Task: estimate the PBE0@PBE result for PbSn5O6 (space group #99) (under biaxial strain of +1.5% in the (001) plane).
Answer: computed lowest direct band-gap energy E_dir 2.793 eV

Task: estimate the MACE-MPA-0 (machine-learned potential) result for WTeO6 (space group #123).
Answer: Voigt–Reuss–Hill shear modulus 111.0 GPa, polycrystalline Young's modulus (Hill) 272.7 GPa, elastic stiffness c11 474.3 GPa, elastic stiffness c12 7.31 GPa, elastic stiffness c13 13.26 GPa and elastic stiffness c33 486.8 GPa

Task: estimate the PBE+D3(BJ) result for ordered MoTe0.75S1.25 (space group #8) (under biaxial strain of -0.5% in the (100) plane).
Answer: average electron effective mass 0.58 m₀

Task: estimate the LDA result for NdIr3B2 (space group #191) (uniaxial [11-20] strain of -2.4%).
Answer: density of states N(E) averaged over approximately EF ± 0.2 eV 2.070 states/eV per atom, electron spin polarization in an energy window around EF 84.79 % and maximum spin magnetic moment on a single atom 3.193 Bohr magnetons

Q: What does LDA give for TaW2MoS8 (space group #187) (under biaxial strain of -0.5% in the (0001) plane)?
A: The density of states N(E) averaged over approximately EF ± 0.4 eV is 0.176 states/eV per atom.

Task: estimate the r2SCAN result for hcp In (remark: without LO-TO splitting).
Answer: highest optical phonon frequency at Γ 104 cm-1

Q: What does LDA give for Rb2Li2AsBr (space group R3m) (on the lattice of K2Li2AsBr) (remark: doubtful: the gap is so narrow that the bands may be crossed or inverted)?
A: The computed energy band gap is 0.06 eV.

Q: What does PBEsol give for PbNb2O6 (space group R3) (remark: doubtful)?
A: The average electron effective mass is 6.05 m₀.

Q: What does PBE give for tetragonal BaO2?
A: The computed energy band gap is 2.31 eV.

Q: What does vdW-DF2 give for α-SnO (space group #129) (remark: doubtful: it relaxed to a cell whose proportions differ from the given one's by over 8%)?
A: The computed energy band gap is 1.29 eV.
As measured, SnO (P4/nmm) has a band gap of 0.7 eV.

Task: estimate the PBE result for In3Ga3P5As (space group P3m1).
Answer: elastic stiffness c44 31.53 GPa

Task: estimate the PBE result for ScSb3Se3Te3 (space group Cm) (at 2 GPa).
Answer: computed lowest direct band-gap energy E_dir 0.625 eV

Q: What does PET-OMat-S (machine-learned potential) give for CaTiAsBr (space group #25)?
A: The incompressibility is 44 GPa.

Task: estimate the PBE result for Hf3N2O3 (space group #63) (at 2 GPa).
Answer: maximum first-shell bond length around hafnium 2.307 Å and relative volume variation -1.062 %

Q: What does PET-OMat-S (machine-learned potential) give for Ga6As3PSb2 (space group P1) (+1.5% biaxial strain in the (001) plane)?
A: The mean atomic volume is 25.8 Å3/atom.

Q: What does HSE06 give for Hf2N2O (space group #15) (under biaxial strain of -1% in the (001) plane)?
A: The computed lowest direct band-gap energy E_dir is 3.283 eV.